Computed values

r2SCAN meta-GGA run on YScTeS (R3m) finished: average QTAIM charge of Y = 1.69 e, average QTAIM charge of Sc = 1.51 e, average QTAIM charge of Te = -1.36 e, average QTAIM charge of S = -1.84 e
r2SCAN meta-GGA run on YScAs₂ (R-3m) finished: G = 58.3 GPa, elastic modulus (E) = 143 GPa, Poisson's ratio ν = 0.22, density ρ = 5.22 g/cm³, bulk modulus (K) = 86.1 GPa, AU = 0.38
r2SCAN meta-GGA run on Y₅Pt₆ (Cmmm) finished: unscreened Drude plasma energy = 3.72 eV, lowest of the three principal unscreened plasma energies = 3.01 eV, lowest-energy plasmon = 10.88 eV, solar absorptance αs (opaque) = 46 %, VLT (10 nm film) = 25 %, width of the energy range where the principal components of Re ε differ in sign = 0.00 eV
r2SCAN meta-GGA run on RbCa(NH₂)₃ (C2/c) finished: r2SCAN band gap before spin-orbit correction = 2.59 eV
HSE06 hybrid DFT run on ZnAlON (Pca2₁) finished: calculated direct band gap = 2.74 eV, calculated Eg^SOC = 2.70 eV
r²SCAN+U shifted to the HSE06 gap run on Na₂CdMnCl₆ (R3) finished: E_onset (direct absorption, α = 1/μm) = 4.87 eV, calculated absorption edge offset above Eg = 0.64 eV, E_onset (direct absorption, α = 10/μm) = 5.19 eV, coefficient of direct absorption for 589 nm light = 0.00 per μm, maximum theoretical PV efficiency for a 0.5-micrometer-thick absorber (direct absorption only) = 0.0 %
r2SCAN meta-GGA run on La₃Al₄Ge₄ (C2/m) finished: atomic volume = 22.6 Å3/atom
r2SCAN meta-GGA run on Mg₂Pt₃Al₅ (Cmc2₁) finished: total DOS at the Fermi energy calculated with SOC = 0.31 per eV per atom, E_coh (SOC) = 4.48 eV/atom
r2SCAN meta-GGA run on CaIrGa₃ (I4mm) finished: width of the energy range where the principal components of Re ε differ in sign = 0.00 eV, average imaginary part of the interband relative permittivity (800–2500 nm) = 38
r2SCAN meta-GGA run on Pd₂GeSi (P2₁/m) finished: N(EF) = 0.25 per eV per atom
r2SCAN meta-GGA run on Ba₃InTc₂O₉ (P6₃/mmc) finished: absolute value of eQV_zz/h at the technetium nucleus = 7.23 MHz, Tc NQR frequency ν_NQR (highest line) = 1.20 MHz
r2SCAN meta-GGA run on NiPdPtCu (I-4m2) finished: calculated band-gap energy = 0.00 eV
r2SCAN meta-GGA run on Ca₂Pd₅Sb₂ (P4/mmm) finished: EFG Vzz (Sb) = 19.5 ×10²¹ V/m², EFG asymmetry parameter η at the Sb site = 0.00, absolute value of eQV_zz/h at the antimony nucleus = 256 MHz, Sb NQR frequency ν_NQR (highest line) = 76.9 MHz
r2SCAN meta-GGA run on Ca8MgGa2 (Immm) finished: density ρ = 2.26 g/cm³
r²SCAN+U+rVV10 run on MnBr2 (R-3m) finished: band gap pressure coefficient = -77.9 meV/GPa, calculated band gap volume deformation potential = 1.55 eV, calculated slope of the minimum direct gap vs. ln(V/V0) = 1.30 eV, volume scaling exponent of the magnetic moment = 0.02, bulk modulus (K) = 19.9 GPa [measured: MnBr2 (P-3m1): bulk modulus = 18.7 GPa]
r²SCAN shifted to the HSE06 gap run on KCa₂ReN₄ (Pmn2₁) finished: refractive index n (λ → ∞) = 2.17, high-frequency dielectric constant = 4.72, n(589 nm) = 2.27, birefringence in the long-wavelength limit = 0.019, 589 nm birefringence = 0.023, Abbe coefficient = 16
HSE06 hybrid DFT run on V₉Te₈ (P1) finished: calculated direct band gap = 0.86 eV, calculated Eg^SOC = 0.81 eV
r2SCAN meta-GGA run on CsNaC₂ (Pbcm) finished: average electron effective mass = 0.85 m₀
r2SCAN meta-GGA run on MgHfPdPt (F-43m) finished: N_5d(EF) of Hf in states/(eV·Hf atom) = 0.82, N_4d(EF) of Pd in states/(eV·Pd atom) = 0.24, N_5d(EF) of Pt in states/(eV·Pt atom) = 0.27
r2SCAN meta-GGA run on Nd₂Co₃Al₉ (Cmcm) finished: volume-normalized absorption cross section of a small nanosphere in water (400–700 nm) = 9.5 μm²/μm³, volume-normalized absorption cross section of a small nanosphere in water (700–1350 nm) = 3.3 μm²/μm³
r2SCAN meta-GGA run on PtSe (P4₂/m) finished: calculated SOC-corrected minimum direct gap = 0.28 eV
r²SCAN+rVV10 run on Y₂CuTe₄ (Fd-3m) finished: bulk modulus B0 = 51 GPa
r2SCAN meta-GGA run on FeCo₂ (I4/mmm) finished: heat of formation = 0.00 eV/atom
r2SCAN meta-GGA run on CdNpMoO₆ (P4₂nm) finished: magnitude of the Np spin magnetic moment with spin-orbit coupling = 2.34 μB